First-principles data

- interstitial H at the Σ3 (112)[1-10] symmetric tilt grain boundary in diamond-cubic Si, charge +1, one solute atom per 1.45 nm²: PBEsol (remark: not checked against measurements; no finite-size charge correction) lowest segregation energy, referenced to an interstitial site in bulk Si (negative values favour segregation) -0.39 eV